Formula, Case, Functional, Remark, Segregation energy from an interstitial site in bulk IrAl (negative if bound) [eV]
H interstitial at the Σ5 (310)[001] symmetric tilt grain boundary in CsCl-type IrAl, "most stable interstitial site, one solute atom per 0.85 nm²", r2SCAN meta-GGA, not checked against measurements, -1.62